DFT results

| Compound | System | Theory | Remark | Result |
|---|---|---|---|---|
| gaseous Sn(O)H | name: hydridooxotin | binary-encounter-Bethe (BEB) theory on Hartree-Fock orbitals with an ωB97M-V threshold | not checked against measurements; its ionization threshold is unsure | electron impact energy at maximum σ_ion 64 eV |
| nitrogen vacancy (V_N) in the vicinity of the Si3N4/Si(111) interface | z = 5.1 Å into a-Si3N4 (z = 0 at interface 2), bonding neighbors: 3 Si | hybrid DFT (HSE06) | one site in one model; one charge is only metastable; not converged with the cell's size; this method missed its lab check | +1/-1 trap level above the valence band edge of amorphous Si3N4 2.54 eV; conduction band minimum of amorphous Si3N4 minus the (+1/-1) charge transition level 1.90 eV |
| the aqueous cleavage of the Si-H bond of Si(SiH3)3-H (a cluster model of silicon) by two HF | 3 further explicit waters, etchant at 1 mol/L, its parts already together, direct path with no adduct | LC-ωPBE-D3(BJ)/SMD//B3LYP-D4 | this method missed its lab check; the change with temperature is unreliable | decadic logarithm of the Eyring–Polanyi rate per bond in s⁻¹ at 80 °C with the pre-formed etchant complex at 1 mol dm⁻³ -4.2 |
| reaction Ru(EtCp)(dmpd)* + O* → Ru(dmpd)* + cyclo[C(CH2CH3)(O)CHCHCHCH]* on Ru(10-15) | dmpd: 2,4-dimethylpentadienyl | harmonic transition-state theory on r²SCAN+rVV10//rev-vdW-DF2 | the same calculation in rev-vdW-DF2 missed its lab check on barriers; the saddle is only one stage's, and another may be higher; a lower path, on which other bonds change too, may exist; the barrier may be far too high, as the path may not begin at the reactant's lowest pose; DFT didn't follow the whole path | log10 k_fwd (s⁻¹ per site, unit coverages) at 200 °C -18.5; log10 k_fwd (s⁻¹ per site, unit coverages) at 300 °C -13.0; log10 k_fwd (s⁻¹ per site, unit coverages) at 400 °C -9.2; lg(k_rev/s⁻¹) at 300 °C, site-normalised, unit coverages -16.1 |
| the reaction C2H5* → C2H4* + H* on Si-terminated tetragonal MoSi2(112) | - | harmonic transition-state theory on optB88-vdW//rev-vdW-DF2 | the same calculation in rev-vdW-DF2 missed its lab check on barriers | log10(k_f/s⁻¹) at 200 °C -5.2; log10(k_f/s⁻¹) at 300 °C -2.0; log10(k_f/s⁻¹) at 400 °C 0.3; lg(k_rev/s⁻¹) at 300 °C, site-normalised, unit coverages 0.8 |
| Cl⁻ production by DEA to gas-phase InOCl with InO as the neutral fragment | - | CCSD(T)//ωB97X-D3(BJ) | not checked against measurements | 0 K thermochemical threshold energy -0.22 eV |
| bare Si(100) slab with p(2×2) dimer buckling | reacted SiH3(NMe2) (split into SiH3 (on Si) and C2H6N (on Si)), adsorbed at an areal density of 0.85/nm² | r²SCAN on r²SCAN+rVV10 geometries | other products may be lower | vacuum level with the adsorbate relative to that of the adsorbate-free surface -0.41 eV |
| bilayer of α-In2Se3-type Ga2Se3 (fourfold side down) in AbBcA BaAcB stacking | atomic planes listed from the bottom, A/B/C for anions and a/b/c for cations | optB86b-vdW | not checked against measurements; rough, as the gap is nearly or fully closed; sensitive to the choice of valence shells | vertical separation between the closest atomic planes of neighboring layers 3.164 Å |
| amorphous phase of Al2Y | quenched from the liquid, stationary atoms | LDA + Kubo-Greenwood on PBEsol geometries | the same calculation in r2SCAN missed its lab check on glasses; a learned potential made the glass | residual electrical resistivity 168 μΩ cm |
| gaseous NbF5(NH3) | name: amminepentafluoroniobium | ωB97M-V//ωB97X-D3(BJ) | - | N 2p AO contribution to the ionized MO (vertical ionization) 53 %; F 2p AO contribution to the ionized MO (vertical ionization) 38 %; N 2s AO contribution to the ionized MO (vertical ionization) 4 %; r_rms (ionized orbital, vertical ionization) 1.8 Å |
| H interstitial in low-density amorphous InGaZnO4 (4.75 g/cm³) | average for 7 sites where 1 In and 2 Zn surround the hydroxyl oxygen, Fermi energy at the conduction band edge, chemical potential set by ½H2 | hybrid DFT (HSE06) | a learned potential made the glass; not checked against measurements | defect formation energy E^f[X^q] for q = +1 -0.58 eV |
| Ni(111) under 1.5% of biaxial compression | - | r²SCAN+rVV10 | - | WF 5.04 eV |
| intermediate in the aqueous cleavage of the Si-N bond of Si(OH)2-NH in the ring Si(OH)2NH(SiH2NH) (a cluster model of silicon nitride) by HF2⁻ | 3 further explicit waters, etchant at 1 mol/L, associative path; at this point: adduct | ωB97M-V/SMD//B3LYP-D4 | - | Wiberg bond index of the Si–N bond to the leaving group 0.27; IAO partial charge of the central Si 1.88 e; IAO atomic charge on the departing N atom -0.99 e; Si-F WBO (newly formed bond) 0.54 |
| gas-phase dissociative ionization e⁻ + iBu → CH3CH(CH)CH3⁺ (rearranged) + H + 2 e⁻ | parent molecule: isobutyl radical | ωB97M-V//ωB97X-D3(BJ) | not checked against measurements | 0 K thermochemical threshold energy 10.11 eV |
| gas-phase reaction BH2Et → BH + C2H6 | - | r²SCAN-D4//PBE0-D3(BJ) | not checked against measurements; the program warned about an electronic state | molar enthalpy of reaction, Δ_rH_m, at 298 K 372.9 kJ/mol |
| Si27C18O45H54 model of porous organosilicate glass (SiCOH) with two methyls for every three silicon atoms | reaction Si-O + HF → Si-F + H-O of one molecule with one Si-O bond, for one representative 1.62 Å Si–O bond, attacked Si coordinated by 3 O and 1 C, leaving O by 2 Si, Si–O–Si angle 139° | r²SCAN+rVV10 | this method missed its lab check on reaction energies; the glass is a bond-switching model | reaction free energy ΔG (T = 25 °C, p = 1 bar for each gas) 0.14 eV; reaction free energy ΔG (T = 400 °C, p = 1 bar for each gas) 0.67 eV; reaction free energy ΔG (T = 900 °C, p = 1 bar for each gas) 1.35 eV |